Calculated properties

o-HfO$_{2}$ in Pca2$_{1}$, substitutional nitrogen on the oxygen site, oxygen site having 4 hafnium neighbours, mean distance 2.18 Å, excess of spin-up over spin-down worth 0 μB at charge +5 and 1 μB at charge +4, charge +4 relaxed to a metastable form / HSE06 (remark: it has rearranged away from the named sites; one charge is never the lowest (negative U); an unsure charge correction; a lower structure may be missing; such values missed their lab check) / relaxation energy (charge +5, from the geometry of charge +4): 1.43 eV / Huang Rhys factor (charge +5, from the geometry of charge +4): 69 / effective phonon energy (charge +5, along the +5/+4 configuration coordinate): 17 meV / relaxation energy (charge +4, from the geometry of charge +5): 1.35 eV / Huang Rhys factor (charge +4, from the geometry of charge +5): 62 / effective phonon energy (charge +4, along the +5/+4 configuration coordinate): 18 meV
HfZrO4 in Pc, Sc on Hf's site next to Ta on Hf's site, polar orthorhombic phase, Hf and Zr in alternate (001) planes, charge +1, spin 1/2, about C1 symmetry, nucleus: O with 2 Zr at 2.04 to 2.15 Å and 1 Hf at 2.15 Å, 2.76 Å from the atom with the most spin / PBEsol on HSE06 geometries / isotropic ¹⁷O hyperfine coupling a: -3.46 MHz / axial ¹⁷O hyperfine coupling b (A∥ = a + 2b): -4.65 MHz / quadrupole coupling eQVzz/h of ¹⁷O: 1.83 MHz / net spin on the atom (in its Voronoi cell): 0.028 electrons
Cl-terminated Si(100)-(2×1) (one Cl per dimer atom), surface Cl atom (bonded to Al of the adsorbate; 0.9 Å above the adsorbate-free surface's top heavy atom) beside reacted Al(NMe2)3 (turned into C6H18AlClN3 (with Cl from the slab, on Si)), adsorbed at a surface density of 0.85 × 10¹⁴ per cm² / r2SCAN on r2SCAN+rVV10 geometries (remark: other products may be lower) / Bader charge of Cl (ground state): -0.81 e / Bader charge of Cl (with the core hole, counting its charge): -0.03 e
the aqueous cleavage of the Ge-Ge bond of Ge(GeH3)3-GeH3 (a cluster model of germanium) by HF2⁻ with NH4⁺, 3 further explicit waters, etchant at 1 mol/L, its parts already together, direct path with no adduct / ωB97M-V/SMD//B3LYP-D4 (remark: this method missed its lab check; ωB97M-V's barriers for Ge and SiGe are far above those from measured etch rates) / gas-phase electronic part of the Gibbs energy barrier at 25 °C: 122.2 kJ/mol / continuum solvation part of the Gibbs energy barrier at 25 °C: -9.8 kJ/mol / zero-point part of the Gibbs energy barrier at 25 °C: 1.3 kJ/mol / thermal enthalpy part of the Gibbs energy barrier at 25 °C: 3.3 kJ/mol / entropic (-TΔS) part of the Gibbs energy barrier at 25 °C: 50.0 kJ/mol
bare Ti(0001), ordered monolayer of the phosphonic acid C12H27O3P (R-PO(OH)2 → RPO3H* + ½ H2, R = dodecyl), 3.37 molecules per nm², 1 per cell / optB88-vdW on rev-vdW-DF2 geometries (remark: this kind of calculation missed its lab check; r2SCAN+rVV10's magnetism here may be an artefact; such changes were mostly too negative; noisy by about 0.05 eV; without spin, though the layer may be magnetic) / change in work function on coating: -1.86 eV
a shorted capacitor of polar (Pca21) Hf0.5Zr0.5O2 (001) between W(110) electrodes, 8 cation planes thick, ordered alloy, bcc W strained to fit the film, abrupt single-domain model, polarization counted from cubic fluorite, with 1/2 O removed and 1/2 N added for each outermost cation at its top interface, polarized toward the top interface / RPBE on r2SCAN+rVV10 geometries (remark: not checked against measurements) / out-of-plane electric field in the film (negative if it opposes the polarization): -1.1 MV/cm
conversion of surface-bound CH$_{3}$OH to surface-bound CH$_{3}$O and one H adatom on Rh(211) with acac preadsorbed at an areal density of 1.7 nm⁻², 1.78 nm² cell, acac: acetylacetonate / r2SCAN+rVV10//rev-vdW-DF2 (remark: the same calculation in rev-vdW-DF2 missed its lab check on clean surfaces' barriers; the barrier may be too high, as the path starts above the reactants' lowest state; the slab's lower magnetic state isn't used) / activation barrier from the adsorbed reactant: 0.84 eV / reverse activation barrier from the separately adsorbed products: 1.20 eV
the aqueous equilibrium [Ti(H2O)6]³⁺ + C6H4O2²⁻ ⇌ [Ti(C6H4O2)(H2O)4]⁺ + 2 H2O, ligand, in any protonation state: catecholate / PBE0-D3(BJ)/SMD//B3LYP-D4 with no outer waters (remark: the same calculation in ωB97M-V/SMD missed its lab check; the method's mean absolute error on like measurements is 10.0 log units) / log10 of the binding constant at 25 °C: 42.2
amorphous SiO2 with 4.1 OH per nm², band of the O-H stretch of hydrogen-bonded OH bonded to Si (the highest in wavenumber of 3 such; one mode per cell) at the reacting site after the step O-H* + SiMe3(NC4H8) → O-SiMe2(NC4H8)* + CH4, 1.5 nm² cell / rev-vdW-DF2 (remark: not checked against measurements; one small patch, and a learned potential made the glass; the product may have lower forms) / infrared intensity (per cell, field normal to the surface): 11 km/mol
gaseous C(OH)2, name: dihydroxocarbon / G0W0@ωB97X-D3(BJ)//ωB97X-D3(BJ) (remark: not checked against measurements) / binding energy of occupied level 7 (counted from the highest, with levels of like energy grouped): 22.7 eV / binding energy of occupied level 8 (counted from the highest, with levels of like energy grouped): 33.0 eV / binding energy of occupied level 9 (counted from the highest, with levels of like energy grouped): 35.0 eV
amorphous In-Ga oxide (In:Ga = 1:2), O atom (bonded to 3 In at 2.06 to 2.15 Å), defect-free, quenched sample 5 / HSE06 on r2SCAN geometries (remark: such values missed their lab check; a learned potential made the glass) / quadrupole coupling C_Q of ¹⁷O: 3.32 MHz
thermal ALD of Ni on Ni(111) from Ni(Me-amd)2, then AlH3(N(CH3)3), doses: 10 Pa for 2 s then 100 Pa for 10 s, with 5 s purges, Me-amd: N,N'-dimethylacetamidinate / a mean-field microkinetic model on RPBE//rev-vdW-DF2 (worse than guessing on published processes) (remark: this model missed its lab check; the model has no sink for the precursor's carbon, so any that stays limits growth; the cycles deposit an excess of the co-reactant's metal, with solid NiAl favoured; the co-reactant alone keeps depositing its own metal) / net Ni growth per cycle (100 °C): 0.00 atoms/nm² / net Ni growth per cycle (200 °C): 0.00 atoms/nm² / net Ni growth per cycle (300 °C): 0.00 atoms/nm² / net Ni growth per cycle (400 °C): 0.00 atoms/nm²
amorphous ternary oxide containing indium and gallium in a mole ratio of 1 to 5, Ga atom (with a share of the trapped electrons; neighbours O at 1.91, 1.94, 2.09 and 2.25 Å; nearest metal Ga at 2.65 Å; 1.48 Å from the defect) at an O vacancy (charge 0; the missing O was bonded to 3 Ga; nearest metals Ga at 1.5 Å, Ga at 1.6 Å, Ga at 2.1 Å, Ga at 3.3 Å and Ga at 3.4 Å) / HSE06 ΔSCF on r2SCAN geometries (remark: not checked against measurements; a learned potential made the glass) / core-level Ga 2p binding-energy shift (relative to its element's mean in the defect-free film): -0.01 eV
shorted Hf$_{0.5}$Zr$_{0.5}$O$_{2}$-based FeCAP (Pca21 phase, (001) orientation) with Ni(001) electrodes, film thickness 10 cation planes, ordered cation arrangement, misfit strain taken up by fcc Ni, sharp interfaces, no domain walls, P measured from cubic fluorite and directed away from the interface at plane 1 / r2SCAN+rVV10 (remark: not checked against measurements) / mean cation Bader charge in cation plane 7: 2.67 e / mean cation Bader charge in cation plane 8: 2.67 e / mean cation Bader charge in cation plane 9: 2.67 e / mean cation Bader charge in cation plane 10: 2.42 e
α-Al$_{2}$O$_{3}$, pair made of substitutional zinc on the aluminum site and substitutional fluorine on the oxygen site, charge +1, spin 1/2, about C1 symmetry, nucleus: Zn with 4 O at 1.88 to 2.17 Å, part of the defect, 2.4 Å from the atom with the most spin / PBEsol on HSE06 geometries (remark: the isotropic part lacks core polarization) / isotropic ⁶⁷Zn hyperfine coupling a: -15.6 MHz / axial ⁶⁷Zn hyperfine coupling b (A∥ = a + 2b): -7.18 MHz
N on O's site with added H near the interface of amorphous Al2O3 on amorphous In3GaZn2O8, 2.4 Å into the amorphous In3GaZn2O8 from interface 1 / r2SCAN (remark: one site in one model; not checked against measurements) / binding energy (positive if bound) relative to interstitial H 5.3 Å into the amorphous In3GaZn2O8 (Fermi level at the CBM of amorphous In3GaZn2O8): 0.90 eV